First-principles data

Calculations on the reaction [C2H2N3]* + MoCl5 → Cl* + [C2H2N3]MoCl4 at a full inhibitor layer of 1,2,4-triazole (bound by triazole + OH* → C2H2N3* + H2O; 3.4 per nm²) on amorphous SiO<sub>2</sub> with 4.1 OH per 100 Å² of surface (1.45 nm² cell, gas at 10 Pa) with transition-state theory on r²SCAN+rVV10 (remark: not checked against measurements; one patch of a glass that a learned potential made; the slab has a lower form; with estimated vibrations) yield a log10 of the net rate per site in s⁻¹, ignoring competing reactions (250 °C) of -0.8, a log10 of the net rate per site in s⁻¹, ignoring competing reactions (400 °C) of -0.9 and a log10 of the net rate per site in s⁻¹, ignoring competing reactions (550 °C) of -1.0.
With transition-state theory on rev-vdW-DF2//r²SCAN+rVV10, we obtain for the reaction N-H* + MoCl5 → N-MoCl4* + HCl at a full inhibitor layer of hexafluoroacetylacetone (enol) (bound by Hhfac + NH2* → C5HO2F6* + NH3; 1.7 per nm²) on a-Si<sub>3</sub>N<sub>4</sub> slab terminated by NH<sub>2</sub> (4.3 nm⁻²) and NH (4.3 nm⁻²) (1.16 nm² cell, gas at 10 Pa) (remark: not checked against measurements; its edge-sharing tetrahedra may be unusually reactive; one patch of a glass that a learned potential made; the slab has a lower form; with estimated vibrations) a Arrhenius activation energy of the reaction from the adsorbed state (400 °C) of 1.26 eV, a log10 of the rate constant of the reaction from the adsorbed state in s⁻¹ (400 °C) of 2.0, a log10 of the reverse rate constant in s⁻¹ (400 °C) of 11.0 and a log10 of the reaction probability per collision (400 °C) of -11.9.
Calculations on the reaction Si-H* + Si(OEt)4 → Si-Si(OEt)3* + EtOH (ligand exchange on a hydrogen-ended surface) on Si(100)-(2×1), with one H on each dimer atom (1.18 nm² cell) with HSE06-D3(BJ)//r²SCAN+rVV10 (remark: not checked against measurements; crowded by its periodic images; the saddle covers only part of the step) yield an activation barrier (from the adsorbed state) of 1.91 eV, a transition-state energy (relative to the separated reactants) of 1.20 eV, a reverse barrier (from the adsorbed products) of 1.15 eV and an overall barrier (largest rise from any state to a later one, desorption included) of 1.91 eV.
With DFT (r2SCAN), we obtain for an oxygen divacancy in monoclinic hafnium dioxide in P2<sub>1</sub>/c (charge -2, on the O site with 4 Hf at 2.14 to 2.25 Å, atom: Hf with 5 O at 2.07 to 2.33 Å, 2.0 Å from the defect) (remark: the ground state's spin is unsure; the vacancy's electrons may be shared out unevenly) a Bader charge of Hf (ground state) of 1.77 e and a change in the Bader charge of Hf (from the perfect crystal) of -0.88 e.
With DFT (r2SCAN), we obtain for a Zn atom (bonded to 4 O and 1 H; to 4 O without the defect; 2.18 Å from the defect) at interstitial H (charge -1; as H on metal; nearest metals In at 1.9 Å, In at 2.0 Å, Zn at 2.2 Å, Ga at 3.2 Å and Zn at 3.3 Å) in low-density a-InGaZnO<sub>4</sub> model with ρ = 5.53 g·cm⁻³ (remark: not checked against measurements; a learned potential made the glass; usually not the lowest form at this charge; without the cell's charged background, about 0.2 eV higher per unit of positive charge; with the core hole its sign may differ) an initial-state Zn 1s binding-energy shift (relative to its element's mean in the defect-free film) of 0.21 eV and an initial-state Zn 1s binding-energy shift (relative to the same atom without the defect) of -0.08 eV.
Calculations on an O atom (bonded to 3 In and 1 Zn at 2.07 to 2.18 Å) in amorphous 5:1:3 indium-gallium-zinc oxide (defect-free, quenched sample 4) with DFT (r2SCAN) (remark: such values missed their lab check; a learned potential made the glass; the sign means little, as η is near 1) yield a quadrupole coupling C_Q of ¹⁷O of -2.19 MHz and a field-gradient asymmetry η of 0.98.
With ωB97M-V//ωB97X-D3(BJ), we obtain for gaseous TaCl2⁺ (cation of: tantalum dichloride) a ground-state spin multiplicity of 3.
Calculations on Ga-O bond cleavage by H<sub>3</sub>PO<sub>4</sub> in aqueous solution in Ga(OH)<sub>2</sub>(H<sub>2</sub>O)-OIn(OH)<sub>2</sub>(H<sub>2</sub>O) (a cluster model for In, Ga, Zn or Sn oxides such as IGZO or ITO) (3 further explicit waters, etchant at 1 mol/L, a path on which the metal first binds the new group) with ωB97M-V/SMD//B3LYP-D4 (remark: this method missed its lab check; includes the metal's uptake of water; the metal may hold too few waters; forms with a further bridge, which can be much lower, were left out) yield a Gibbs energy of the reactant complex relative to the separated reactants (25 °C) of -58.1 kJ/mol, a Gibbs energy of the first transition state relative to the separated reactants (Ga-O forms and H transfer, 25 °C) of -43.8 kJ/mol, a Gibbs energy of the intermediate relative to the separated reactants (with the bond whole and a new group other than water on the metal, 25 °C) of -81.0 kJ/mol, a Gibbs energy of the second transition state relative to the separated reactants (Ga-O breaks, 25 °C) of -33.0 kJ/mol and a Gibbs energy of the product complex relative to the separated reactants (25 °C) of -61.8 kJ/mol.
With PBE0-D3(BJ)//ωB97X-D3(BJ), we obtain for the gas-phase dissociative electron attachment e⁻ + In(OiPr)2 → In(OiPr)⁻ + OiPr (remark: not checked against measurements) a thermochemical threshold energy at 0 K of 0.93 eV.
With r²SCAN+rVV10//rev-vdW-DF2, we obtain for the reaction Ru(PhEt)* + O* → Ru* + cyclo[C(CH2CH3)(O)CHCHCHCHCH]* on Ru(0001) (PhEt: ethylbenzene) (remark: the same calculation in rev-vdW-DF2 missed its lab check; only an estimate, as no saddle converged) an activation barrier from the separately adsorbed reactants of 2.18 eV.
Calculations on the gas-phase reaction SnH3Cl → SnH2Cl + H with a collision-limit estimate on r²SCAN-D4//PBE0-D3(BJ) (remark: not checked against measurements) yield a log10 of an upper bound on the high-pressure rate constant in s⁻¹ (200 °C) of -15.8, a log10 of an upper bound on the high-pressure rate constant in s⁻¹ (300 °C) of -10.0 and a log10 of an upper bound on the high-pressure rate constant in s⁻¹ (400 °C) of -6.0.
With PBEsol at r²SCAN's lattice, we obtain for an interstitial copper atom next to oxygen-site carbon in corundum (aluminium oxide) (charge -1, C1 symmetry, local vibrational mode: the highest of 2) (remark: its lab check passed, but had no case like this) a harmonic wavenumber of 1019 cm-1.